ZnCd2SeTe2 [P3m1]
functional: PET-OMAD-S (machine-learned potential)
G_VRH: 16.62 GPa
polycrystalline Young's modulus (Hill): 44.36 GPa
c11: 67.06 GPa
c12: 31.65 GPa
c13: 30.92 GPa
c33: 83.70 GPa

Ag2ZnSiO4 [Pc], +3% biaxial strain in the (001) plane, other dimensions held
functional: PET-MAD-S 1.6 (machine-learned potential)
lowest zone-centre optic mode frequency (negative when imaginary): 41.86 cm^-1

MgZnHgO3 [P2/m]
functional: HSE
volume per atom: 12 A^3/atom

A15 V3Ge, -1.2% uniaxial strain along [110]
functional: SevenNet-0 (machine-learned potential)
total energy per atom referenced to zero strain: 0.852 meV atom⁻¹
uniaxial normal stress (compression negative): -1.666 GPa

hexagonal niobium disilicide
functional: rSCAN
D(E) averaged from about 0.2 eV below to about 0.2 eV above EF: 0.351 states/eV per atom

CdIn2GeAs4 [I-42m], on the lattice of CdIn2SiAs4
functional: r²SCAN
theoretical smallest direct gap: 0.215 eV

In3Al2P4As [Imm2]
functional: AM05
theoretical smallest direct gap: 1.139 eV

indium orthovanadate-III, -0.75% biaxial strain in the (100) plane
functional: r²SCAN
longest center-to-vertex distance in the O coordination polyhedron: 1.773 Å
lattice strain Δd/d0 of the (100) planes: 0.515 %

Ga7As4Sb3 [R3m]
functional: HISS
theoretical electronic band gap: 0.6 eV

CaLaCoGa [F-43m]
functional: HSEsol
remark: not the ground state
volume per atom: 24 A^3/atom

KScIn2I5Cl [P1]
functional: HSE
theoretical electronic band gap: 3.0 eV

stannite CCdTS, +2.4% uniaxial strain along [001]
functional: HSE
volume per atom: 22 A^3/atom

AsS2 [C2/m]
functional: r2SCAN+D3(BJ)
remark: without LO-TO splitting
highest optical phonon frequency at Γ: 484 cm^-1

CaMn2P2 [P-3m1], -1.5% uniaxial strain along [0001]
functional: HSE
remark: doubtful
volume per atom: 21 A^3/atom

SrAu3Ag2 [P6/mmm]
functional: GGA-PBEsol
lowest zone-centre optic mode frequency (negative when imaginary): 24.63 cm^-1
phonon-limited basal-plane resistivity at room temperature: 16.11 micro-ohm cm
c-axis resistivity due to electron-phonon scattering at room temperature: 7.199 micro-ohm cm
total EPC strength λ: 0.313
electron mean free path λ (300 K): 12.73 nm

TiSi (titanium monosilicide) [Cmcm]
functional: r²SCAN
volume per atom: 15 A^3/atom

CaIn2O4 (calcium indium oxide) [P21/m]
functional: r²SCAN
hole eff. mass (directional harmonic avg.): 1.850 m₀
Γ-point frequency of the computational cell's topmost phonon branch: 582.1 cm^-1

Sc2AlO [P63/mmc]
functional: HSE12s
lowest zone-centre optic mode frequency (negative when imaginary): 99.39 cm^-1

paramontroseite vanadium(IV) oxide, +2% biaxial strain in the (001) plane, other dimensions held
functional: HSE
remark: doubtful
theoretical electronic band gap: 1.2 eV
observed: unstrained VO2 (monoclinic, P21/c): band gap 0.7 eV (low-temperature semiconducting phase)

V3Mo5 [P4/mmm]
functional: r²SCAN
E_form: -0.1 eV per atom

MoRu2Cu [I4/mmm]
functional: MACE-MPA-0 (machine-learned potential)
E_form: 0.2 eV per atom

ordered Ga0.5Al0.5Te0.5S0.5 [P3m1], -0.8% biaxial strain in the (0001) plane
functional: r2SCAN+rVV10
total energy per atom referenced to zero strain: 1.247 meV atom⁻¹
average in-plane stress (σxx + σyy)/2 (tensile > 0): -0.949 GPa

Ag2ZnPbS4 [I-4]
functional: GGA-PBEsol
volume per atom: 23 A^3/atom

Sc2Au3In2 [R-3m]
functional: N12
volume per atom: 21 A^3/atom